First-principles data

a-InZnO (In:Zn = 2:1), O atom (bonded to 2 In and 2 Zn; 3.30 Å from the defect) at an O vacancy (charge 0; the missing O was bonded to 3 In; nearest metals In at 1.3 Å, In at 1.7 Å, In at 3.4 Å, Zn at 3.5 Å and In at 3.5 Å) by LAK on r2SCAN geometries (remark: such values missed their lab check; a learned potential made the glass; the structure isn't a minimum in HSE06; it may ionize in a larger cell; includes a lasting rearrangement of the glass) → C_Q (e²qQ/h) of ¹⁷O -2.26 MHz
hydroxylated (0001) slab of wurtzite ZnO (bridging OH: 5.6 nm⁻²), C atom (bonded to O and 2 C) of intact adsorbed acetylacetone (enol), 0.92 nm⁻² coverage by PBEsol ΔSCF on r2SCAN+rVV10 geometries (remark: not checked against measurements; the slab has an unscreened polarization field; at best metastable, as a reacted form is lower; a bond of the surface opens; less sure, as electrons probably drifted into a level that the hole pulls down) → C 1s binding energy shift vs. gas-phase acetylacetone (reference C bonded to O and 2 C, bond lengths to non-H atoms 1.25, 1.43 and 1.50 Å) -2.99 eV
layer of (100)-oriented o-Hf0.5Zr0.5O2 with an amorphous SiO2 underlayer, O vacancy with added N (charge +5; 1.0 Å into the amorphous SiO2 from the interface; nearest its centre are N at 0.0 Å, O at 1.2 Å and O at 1.3 Å) in a stack by PBEsol on HSE06 geometries (remark: atoms' shifts narrowly missed their lab check; one small model of the interface; the alloy is an ordered stand-in; includes a wider rearrangement of the stack; atoms move off their sites; the passivant doesn't stay bonded at the defect) → initial-state O 1s BE shift due to the defect for the atom with the lower of 2 distinct values 3.1 Å from its center 0.98 eV, initial-state O 1s core-level shift (CLS) in binding energy due to the defect for a single atom at 3.1 Å from its centre (higher in value of 2 inequivalent sites there) 1.74 eV, O 1s ΔBE due to the defect (initial state, single atom, r = 3.3 Å from the defect centre) 1.10 eV, Zr 3d ΔBE due to the defect (initial state, single atom, r = 3.3 Å from the defect centre) 1.13 eV, Hf 4f ΔBE due to the defect (initial state, single atom, r = 3.3 Å from the defect centre) 0.99 eV, Si 2p ΔBE due to the defect (initial state, single atom, r = 3.3 Å from the defect centre) 1.26 eV
a-InGaO (In:Ga = 1:1), Ga atom (bonded to 4 O; 3.72 Å from the defect) at an O vacancy holding one H (charge +1; as H on metal; the missing O was bonded to 1 In and 2 Ga; nearest metals Ga at 1.9 Å, Ga at 1.9 Å, In at 2.4 Å, In at 3.4 Å and Ga at 3.5 Å) by HSE06 on r2SCAN geometries (remark: such values missed their lab check; a learned potential made the glass) → gallium-71 quadrupolar coupling C_Q 6.9 MHz
H-covered, 2×2-reconstructed GaP(001) surface, reaction Ga(CH3)3(g) + H* → Ga(CH3)2* + CH4(g) (exchange with a surface group; the molecule's C atom bonds to the surface group's H atom, and the rest of the molecule stays on the surface) at a surface P atom, 1 H atom per dimer, A_cell = 1.18 nm² by transition-state theory on rev-vdW-DF2//r2SCAN+rVV10 (remark: not checked against measurements) → log10 of the reaction rate per free site in s⁻¹ from the gas at 1 Torr and 400 °C -1.2, log10 of the reaction rate per free site in s⁻¹ from the gas at 1 Torr and 550 °C -1.0, log10 of the reaction rate per free site in s⁻¹ from the gas at 1 Torr and 700 °C -0.8, log10[k(400 °C)/s⁻¹], starting from the adsorbed state 6.2, log10[k(550 °C)/s⁻¹], starting from the adsorbed state 7.3, log10[k(700 °C)/s⁻¹], starting from the adsorbed state 8.1
(0001) Al0.25Ga0.75N capped with Al2O3, Al atom (bonded to 5 O at 1.77 to 2.25 Å; 3.3 Å from the defect's centre; 1.9 Å into the amorphous Al2O3 from the interface at the Ga face (0001) of Al0.25Ga0.75N) at interstitial H (charge +1; 0.7 Å into the amorphous Al2O3 from the interface at the Ga face (0001) of Al0.25Ga0.75N) in a stack by PBEsol ΔSCF on HSE06 geometries (remark: atoms' shifts narrowly missed their lab check; one small model of the interface; the glass has partly ordered; a bond of the stack has broken; the frozen core made Al's shifts 12% off in test molecules) → Al 2p core-level shift relative to the same atom in the defect-free structure 0.26 eV, initial-state term of ΔE_B(Al 2p) relative to the same atom in the defect-free model 0.28 eV, final-state term of ΔE_B(Al 2p) relative to the same atom in the defect-free model -0.02 eV
reaction Al(hfac)(CH3)2* → Al(CH3)2* + hfac* on Al/Cu-terminated η2-CuAl(001) (axes b < c < a), hfac: hexafluoroacetylacetonate by r2SCAN+rVV10//rev-vdW-DF2 (remark: the same calculation in rev-vdW-DF2 missed its lab check; the path may rise further; a lower path, on which other bonds change too, may exist; only an estimate, as no saddle converged) → E_a from the adsorbed reactant 1.12 eV, apparent activation energy relative to the gas-phase reactant -1.93 eV
bare Mo(110), ordered monolayer of the sulfonic acid C6H6O3S (R-SO3H → RSO3* + ½ H2, R = phenyl), 3.58 molecules per nm², 1 per cell by r2SCAN+rVV10 on rev-vdW-DF2 geometries (remark: not checked against measurements) → reaction energy per molecule relative to the uncoated surface and gas-phase molecules (negative = favorable) -2.97 eV, work function of the surface without the monolayer 4.76 eV
HCOOH(ads) → CHOH(ads) + O(ads) on Ir(211) at a CH2CHCH2 precoverage of 1.8 nm⁻², A = 1.09 nm² by optB88-vdW//rev-vdW-DF2 (remark: not checked against measurements) → reaction energy E_rxn, non-interacting separate adsorbates -0.51 eV
neutral aqueous hydrolysis of Ti(OH)F2–OTi(OH)3 (a cluster mimicking TiO2) at the Ti–O bond, hydrolysis in pure water, 3 additional explicit water molecules by ωB97M-V/SMD//B3LYP-D4 (remark: this method missed its lab check; the change with temperature is unreliable; the metal has fewer neighbors than in many solids, so may react far more easily than its film; the metal may hold too few waters; ωB97M-V's barriers on metals are below measured ones; forms with a further bridge, which can be much lower, were left out) → largest free energy barrier at 80 °C measured from the reactants or any preceding minimum 42.4 kJ/mol, decadic logarithm of the Eyring–Polanyi rate per bond in s⁻¹ at 80 °C in neat water 6.6, largest free energy barrier at 160 °C measured from the reactants or any preceding minimum 44.7 kJ/mol, decadic logarithm of the Eyring–Polanyi rate per bond in s⁻¹ at 160 °C in neat water 7.6
a-SiO2 with 4.1 OH/nm², etch step (*O)SiF3 + HF(g) → *OH + SiF4(g) (HF breaking the last Si-O back bond; once the site has reacted with 2 HF), initial Si site coordination: 3 F at 1.56/1.57/1.57 Å + 1 O at 1.60 Å, A_cell = 1.45 nm² by HSE06-D3(BJ)//r2SCAN+rVV10 (remark: r2SCAN+rVV10 missed its lab check on barriers; a lower path may exist; one patch of a glass that a learned potential made; one site of one small amorphous model; the surface is metastable, as it has a lower form) → reaction barrier with respect to the adsorbed reactant 1.42 eV
reaction [Ru(CH2N5)(H2O)5]⁺(aq) ⇌ [Ru(CH2N5)(OH)(H2O)4](aq) + H⁺(aq), ligand, in any protonation state: 5-aminotetrazolate by ωB97M-V/SMD//B3LYP-D4 with 12 explicit outer waters plus a DLPNO-CCSD(T) correction found without them (remark: the same calculation in ωB97M-V/SMD missed its lab check; the method's mean absolute error on like measurements is 1.9 log units) → acidity constant pK_a at 25 °C 7.7
a-InGaO (In:Ga = 2:1), In atom (bonded to 6 O; 2.55 Å from the defect) at interstitial H (charge +1; as a hydroxyl; nearest metals In at 2.5 Å, In at 2.6 Å, In at 2.8 Å, Ga at 2.8 Å and In at 3.1 Å) by HSE06 on r2SCAN geometries (remark: such values missed their lab check, which had only other elements; a learned potential made the glass) → C_Q (e²qQ/h) of ¹¹⁵In 118 MHz
cubic GaAs, carbon on the arsenic site complexed with an arsenic vacancy defect, μ_tot(q = 0) = 0 μB, μ_tot(q = -1) = 1 μB, q = 0 in a metastable atomic configuration by HISS + one-dimensional multiphonon theory with HSE06 coupling (remark: one charge is never the lowest (negative U); such values missed their lab check badly, and real capture can be far faster) → electron trapping cross-section at 300 K, direct multiphonon mechanism, trap charge 0 before capture 3.3e-15 cm²
wurtzite AlN, sulfur on the nitrogen site complexed with an aluminum vacancy defect, charge +1, spin 3/2, about Cs symmetry, nucleus: Al with 4 N at 1.88 to 1.89 Å, 1.88 Å from the atom with the most spin, mean of 2 alike, the higher in isotropic coupling's size of 2 such by PBEsol on HSE06 geometries (remark: the ground state is unsure; the isotropic part lacks core polarization) → isotropic component of the aluminum-27 hyperfine interaction -8.45 MHz, axial part b of the aluminum-27 hyperfine interaction (A∥ = A_iso + 2b) 0.30 MHz
oxidation of the Ge–Si bond in the SiGe cluster model GeH(SiH3)(OH)-SiH3 by H2SO5 in aqueous solution, 3 additional explicit water molecules, 1 M preassociated etchant, single-step oxidation by ωB97M-V/SMD//B3LYP-D4 (remark: this method missed its lab check) → Gibbs free energy of association of the separated reactants into the reactant complex at 25 °C 7.4 kJ/mol, Gibbs energy of the transition state relative to the separated reactants (Ge-O forms, Si-O forms, Ge-Si breaks, O-O breaks and 3 H transfers, 25 °C) 80.7 kJ/mol, relative Gibbs energy of the post-reaction complex (25 °C, separated reactants as zero) -447.5 kJ/mol
hexagonal La2O3 (space group P-3m1, No. 164), yttrium on the lanthanum site complexed with hydrogen at an interstitial site, charge state +1 by r2SCAN meta-GGA → Q_O (Bader, single atom at r = 3.8 Å from the defect centre) -1.37 e, Q_La (Bader, single atom at r = 4.1 Å from the defect centre) 2.09 e, Q_O (Bader, single atom at r = 4.6 Å from the defect centre) -1.36 e, Q_La (Bader, single atom at r = 4.6 Å from the defect centre) 2.10 e, Q_O (Bader, single atom at r = 5.1 Å from the defect centre) -1.37 e, Q_O (Bader, single atom at r = 5.5 Å from the defect centre) -1.36 e
transition state 4 for HF2⁻-mediated In-O bond scission in InCl2(H2O)-OIn(OH)2(H2O), a cluster model of In2O3, in aqueous solution, 3 further explicit waters, etchant at 1 mol/L, a path on which the metal first binds the new group; at this point: In-O breaks and H transfer by ωB97M-V/SMD//B3LYP-D4 → Wiberg bond order (WBO) of the indium–oxygen bond to the leaving group 0.15, IAO net charge q(In) of the central atom 1.36 e, partial charge on the leaving oxygen from intrinsic atomic orbital analysis -0.67 e
bare Ag(111), C atom (in C2H5Zn; bonded to 3 H and C) of the adsorbed product of the step ZnEt2 → ZnEt* + Et*, coverage 0.87 per nm² by r2SCAN ΔSCF on r2SCAN+rVV10 geometries (remark: not checked against measurements; the product may have lower forms) → initial-state part of the C 1s shift (relative to C bonded to 3 H and C in gaseous ZnEt2, after adding the adsorbate-free surface's work function) 0.33 eV
HfZrO4 (space group Pc), interstitial O, net spin 0 μB at charge +2 and 1 μB at charge +1, in a metastable form at charge +1 by HISS (remark: a lower electronic state was found; one charge is never the lowest (negative U); such values missed their lab check) → vertical emission energy for radiative electron capture at charge state +2 0.30 eV
a-GaZnO (Ga:Zn = 5:1), O atom (bonded to 3 Ga; 3.18 Å from the defect) at interstitial H (charge -1; as a hydroxyl; nearest metals Ga at 2.3 Å, Ga at 2.4 Å, Ga at 2.6 Å, Zn at 2.7 Å and Ga at 3.1 Å) by r2SCAN meta-GGA (remark: such values missed their lab check; a learned potential made the glass; metals trap two of the electrons) → C_Q (e²qQ/h) of ¹⁷O 5.66 MHz, electric field gradient asymmetry parameter 0.47
SiH2SiH2 adsorbed on a silicon-terminated Mo3Si(110) slab precovered with 17.7 fluorine atoms per nm², A = 1.35 nm² by rev-vdW-DF2 (remark: this method missed its lab check on clean surfaces; the surface itself rearranges; only a state on top of the layer, and a chemisorbed one may have been missed) → formation energy with SiH4(g) and H2(g) as reference states 1.76 eV
cubic Y2O3, bismuth on the yttrium site, 6-coordinate Y site, mean Y–O bond length 2.28 Å, spin-only moments 1 μB (charge -1) and 0 μB (charge -2), charge -2 in a higher-lying local minimum by r2SCAN meta-GGA (remark: one charge is never the lowest (negative U); the host also self-traps holes; such energies were too low in their lab check) → vertical emission energy for radiative hole capture at charge state -2 2.74 eV
monoclinic HfO2 (space group P21/c), Sn on Hf's site next to interstitial H, net spin 0 μB at charge -1 and 1 μB at charge -2, in a metastable form at charge -1 by HISS + one-dimensional multiphonon theory with HSE06 coupling (remark: one charge is never the lowest (negative U); the pair isn't bound at some charges; from an extrapolated curve; such values missed their lab check badly, and real capture can be far faster) → electron trapping cross-section at 300 K, direct multiphonon mechanism, trap charge -1 before capture 1e-16 cm²